| Formula | Space group | System | Theory | Remark | Result |
|---|---|---|---|---|---|
| ordered Hf0.5Zr0.5O2 | #7 | hydrogen interstitial adjacent to an yttrium dopant on a hafnium site, polar orthorhombic phase, Hf and Zr in alternate (001) planes, charge -2, atom: Y with 7 O at 2.23 to 2.43 Å and 1 H at 2.38 Å, part of the defect | PBEsol ΔSCF on r2SCAN geometries | such values missed their lab check, which had only other elements | Y 3d core-level shift with respect to Y_Hf in the -1 charge state 0.08 eV |
| alpha-quartz SiO2 | - | potassium interstitial adjacent to a carbon dopant on an oxygen site, total magnetic moment 1 μB for q = 0 and 0 μB for q = -1 | DD-r2SCAN | - | ΔQ (0/-1) 1.61 amu^½ Å; maximum ionic displacement between the 0 and -1 charge states 0.09 Å |
| wurtzite AlN | P63mc | C on N's site next to Ge on Al's site, charge 0, Cs symmetry | RPBE at r2SCAN's lattice | - | d(C–Ge) at the defect 1.852 Å |
| the aqueous cleavage of the Si-C bond of SiF3-CH=CH2 (a cluster model of a low-k film, as made or after a plasma) by OH⁻ | - | 3 further explicit waters, etchant at 1 mol/L, associative path | B3LYP-D4/C-PCM | this method missed its lab check | Gibbs free energy increase at 25 °C between the two points that define the ωB97M-V barrier 138.8 kJ/mol |
| Ir(111) with one fcc-bound O atom per four top-layer Ir atoms (2×2 periodicity) | - | surface Ir atom (bonded to 9 Ir, and to Si of the adsorbate; 1.2 Å below the adsorbate-free surface's top heavy atom) beside reacted SiBr4 (split into Br2Si (on Ir and O) and 2 × Br (on Ir)), at a coverage of 0.98/nm² | r2SCAN+rVV10 | other products may be lower | Ir-Ir bond length (min) 2.66 Å; Ir-Ir bond length (max) 2.75 Å; length of the Ir-Si bond to the adsorbed species 2.33 Å |
| EtOH adsorbed on β-Si3N4(0001) with 6.0 Cl and 6.0 NH per nm² | - | coverage 0.67 per nm², reacted: split into C2H5O (on Si) and HCl (with Cl from the surface, unbound), 1 O-H bond opened | r2SCAN+rVV10 | not checked against measurements; other products may be lower | reactive adsorption energy E_ads vs. gas-phase adsorbate (more negative = stronger binding) -0.60 eV |
| W(110)/a-HfO2/W(110) stack with 6.2 extra O atoms per nm² | - | W atom (bonded to 1 N at 2.08 Å, 1 O at 2.37 Å and 6 W at 2.65 to 3.23 Å; bonded to the added N; in the electrode's outer plane) at N on O's site (1.3 Å outside the electrode's outer plane) in a stack | r2SCAN ΔSCF | atoms' shifts narrowly missed their lab check; one small model of the interface; the stack has a lower, rebuilt form | W 4f chemical shift relative to the same atom in the absence of the defect -0.01 eV |
| beta-Ga2O3 | - | germanium dopant on a gallium site adjacent to a carbon dopant on an oxygen site, most favourable atomic arrangement for each defect charge | HSE06 hybrid DFT | not checked against measurements | defect relaxation volume for q = 0 3.6 Å^3 |
| Si4O5N2/Si(001) stack | - | Si atom (bonded to 1 H at 1.47 Å, 2 O at 1.65 to 1.67 Å and 1 N at 1.78 Å; bonded to the added H; 2.5 Å into the amorphous Si4O5N2 from the interface) at an O vacancy with added H (charge -1; 2.1 Å into the amorphous Si4O5N2 from the interface) in a stack | r2SCAN ΔSCF on HSE06 geometries | atoms' shifts narrowly missed their lab check; one small model of the interface; the frozen core made Si's shifts 12% too large in test molecules | Si 2p chemical shift relative to the same atom in the absence of the defect -0.89 eV |
| InP | - | boron dopant on a phosphorus site, charge q = 0, 2S = 2, n_def = 1×10²⁰ cm⁻³ | HSE06 (partly with r2SCAN force constants) + T-matrix and Boltzmann transport | the same calculation in r2SCAN missed its lab check; leaves out scattering by the defect's spin or reorientation; rough, as its electronic state depends on the k-points | ⟨τph-def⁻¹⟩ at 0.5 THz (mass difference only) 0.0014 ns⁻¹; ⟨τph-def⁻¹⟩ at 1 THz (mass difference only) 0.026 ns⁻¹; ⟨τph-def⁻¹⟩ at 1.5 THz (mass difference only) 0.19 ns⁻¹; ⟨τph-def⁻¹⟩ at 2 THz (mass difference only) 1.0 ns⁻¹; ⟨τph-def⁻¹⟩ at 3 THz (mass difference only) 1.0 ns⁻¹ |
| aqueous complexation [Ru(C2O4)2(H2O)2]⁻ + C2O4²⁻ = [Ru(C2O4)3]³⁻ + 2 H2O | - | ligand, in any protonation state: oxalate | r2SCAN-D4/SMD//B3LYP-D4 with 12 explicit outer waters | the same calculation in ωB97M-V/SMD missed its lab check; the method's mean absolute error on like measurements is 2.9 log units | log10 of the stability constant at 25 °C 0.7 |
| Ru/o-Hf0.5Zr0.5O2/Ru stack in short circuit ((111)-oriented Pca2_1 film, (0001)-oriented metal) | - | 6 cation planes thick, ordered alloy, hcp Ru strained to fit the film, abrupt single-domain model, polarization counted from cubic fluorite, with Mg in place of all the outermost cations and 1 O removed for each outermost cation at its top interface, at the bottom electrode | RPBE on r2SCAN+rVV10 geometries | the same calculation in r2SCAN+rVV10 missed its lab check; includes any change in the interface's bonding | ferroelectric modulation of the electron barrier height (polarisation away from minus towards the electrode) -0.22 eV |